La₃Pt₄Al₇ [C2/m, #12] | r²SCAN | volume: 19.7 Å³/atom
Sc₈IrGa₂ [C2/m, #12] | r²SCAN | volume: 21.1 Å³/atom